We ran DFT-PBEsol on Hf3RuCu2 [P4/mmm] and found that its bulk modulus is 162 GPa. When neutral antisite Ga on the As sublattice (next to 4 Al) in Al3Ga3PAs5 [Pmm2, no. 25] (24-atom cell) is calculated with DFT-PBEsol (remark: doubtful: the moment doesn't fit the electron count, so bands are partly filled on this k-mesh), the calculated widest gap near the Fermi level is 0.227 eV and the calculated gap between filled and empty levels is 0.000 eV. We ran DFT-PBEsol on Ca-site Cd in WCa2O5 [C2, no. 5] (1 in 8) and found that its substitution energy is 4.57 eV. When Sc3Se2S [Immm, no. 71] is calculated with r2SCAN+SOC, the volume is 19.5 Å³/atom. When the Hf2Ge (100) surface [I4/mcm, no. 140] (9.8 Å film) is calculated with DFT-PBEsol, the surface energy is 2.63 J/m2. When the Ga2InN2As (100) surface [Imm2, no. 44] (6.9 Å film) is calculated with PET-OMat-S (machine-learned potential), the surface energy is 0.61 J/m2. When a neutral C-site vacancy in HgC4N2H4Br2 [C2/m, no. 12] (26-atom cell) is calculated with r2SCAN+D3(BJ) (remark: doubtful), the largest spin moment on one atom is 0.528 μB. When neutral antisite Sc on the Y sublattice in ScYCSe [R3m, no. 160] (64-atom cell, from the pure elements) is calculated with PET-MAD-S 1.6 (machine-learned potential), the formation energy is 0.13 eV. When Al-site In in C11b AlCr2 (1 in 9) is calculated with DFT-PBEsol, the substitution energy is 1.43 eV. When a neutral Hf vacancy (3-fold site) in Hf4C3Ge [P63/mmc] (48-atom cell) is calculated with r2SCAN-L, the density of states within about 0.4 eV of the Fermi level is 0.202 states/eV per atom. When PdIn [P213] is calculated with r2SCAN-L (remark: doubtful), the density of states within about 0.2 eV of the Fermi level is 0.286 states/eV per atom. We ran r2SCAN-L on Zr substituting for Nb in TaNbN [P-3m1] (1 in 8) and found that its density of states within about 0.4 eV of the Fermi level is 0.446 states/eV per atom. We ran PET-OMAD-S (machine-learned potential) on Sc3Y4 [I4/mmm, no. 139] and found that its elastic constant C44 is 30.74 GPa, its Poisson's ratio (Hill average) is 0.268, its longitudinal speed of sound in a polycrystal is 4.102 km/s, its transverse speed of sound in a polycrystal is 2.311 km/s and its elastic Debye temperature is 253.3 K. When Al2NiPtCo4 [C2/m, no. 12] is calculated with vdW-DF-cx, the density of states within about 0.4 eV of the Fermi level is 1.156 states/eV per atom, the spin polarisation near the Fermi level is -48.91 % and the largest spin moment on one atom is 1.268 μB. When ordered BaSe0.5Te0.5 [Pmmn, no. 59] is calculated with DFT-r2SCAN, the calculated band gap is 2.05 eV. When the Pd2AsTe (010) surface [P21/c, no. 14] (6.4 Å film) is calculated with AM05 (remark: doubtful: it includes the strain energy of another functional's geometry), the surface energy is 0.75 J/m2. We ran DFT-HSE06 on Te-site S in Pd2Te3 [R-3c, no. 167] (1 in 18) and found that its density of states within about 0.4 eV of the Fermi level is 0.428 states/eV per atom. When Sr-site Gd in orthorhombic CuSrO2 (1 in 8) is calculated with DFT-PBEsol, the lattice constant a is 3.536 Å, the lattice constant b is 15.94 Å, the lattice constant c is 3.930 Å, the mean distance from the doped site to its 7 nearest neighbours is 2.427 Å and the change in volume per atom is -1.194 %. We ran DFT-HSE06 on the (11-20) surface of PtNi3 [R-3m] (7.8 Å film) (remark: doubtful: it includes the strain energy of another functional's geometry) and found that its surface energy is 1.80 J/m2. We ran HISS on Cu substituting for Ag (site 1 of 2) in Ag2HgBr2I2 [C2] (1 in 10) and found that its calculated widest gap near the Fermi level is 2.659 eV and its calculated gap between filled and empty levels is 2.659 eV. We ran DFT-PBEsol on the Al5NiRu4 (110) surface [P4/mmm, no. 123] (8.4 Å film) and found that its surface energy is 2.41 J/m2. When Si-site Bi (site 2 of 2) in Ir4ZrCaSi4 [P4/mmm, no. 123] (1 in 16) is calculated with r2SCAN+SOC, the substitution energy is 3.23 eV. When a neutral P-on-As antisite (site 2 of 3) in Ga6PAs5 [P-4m2] (24-atom cell) is calculated with DD-r2SCANH, the calculated widest gap near the Fermi level is 1.483 eV and the calculated gap between filled and empty levels is 1.483 eV. We ran GFN1-xTB (tight binding) on neutral antisite Ge on the Si sublattice (site 8 of 9) in SnGe4Si9 [R3m, no. 160] (42-atom cell) and found that its density of states within about 0.4 eV of the Fermi level is 0.127 states/eV per atom. When the (11-20) surface of NiCu3Al [R3m] (7.8 Å film) is calculated with DFT-PBEsol, the magnetic moment is 0.06 μB/atom. When the K2HOBr (010) surface [P21/m, no. 11] (4.2 Å film) is calculated with DFT (LDA), the calculated band gap is 3.30 eV. When vanadium-site Ta (site 2 of 2) in V4Ag2O11 [P-1, no. 2] (1 in 8) is calculated with DFT-HSE06, the mean distance from the doped site to its 4 nearest neighbours is 1.916 Å. When GaBiO3 [R-3, no. 148] is calculated with r2SCAN+D3(BJ)-ATM, the electron effective mass is 0.95 m_e. We ran DFT-r2SCAN on N-site P in MnSr3N3 [P63/m, no. 176] (1 in 12) and found that its substitution energy is 0.71 eV. When Ta4Pt4Si3Ge [Pm] is calculated with DFT-r2SCAN, the density is 15.01 g/cm³, the mean distance to the nearest neighbour is 2.476 Å, the lattice constant a is 6.462 Å, the lattice constant b is 3.814 Å, the lattice constant c is 7.456 Å and the β of the conventional cell is 90.15 °. We ran DFT-PBEsol on ordered Mg4.75Cd0.25Au3 [P312, no. 149] (remark: doubtful) and found that its density of states within about 0.4 eV of the Fermi level is 0.326 states/eV per atom. When a sheet of SnZnTe2 [P63mc] (1 layer) is calculated with TM (remark: doubtful: it includes the strain energy of another functional's geometry), the formation energy is -0.15 eV/atom.